## Mg on Zr's site in amorphous Zr41Si11N48, mean over sites
PBEsol on r2SCAN geometries results
remark: not checked against measurements; a learned potential made the glass; sites were chosen for an easy hop of the host's atom
energy barrier for hopping into an adjacent Zr vacancy: 1.03 eV

## Y on Zr's site in amorphous Zr41Si11N48, mean over sites
RPBE on r2SCAN geometries results
remark: not checked against measurements; a learned potential made the glass; some hops don't start from their lowest state; sites were chosen for an easy hop of the host's atom
energy barrier for hopping into an adjacent Zr vacancy: 1.31 eV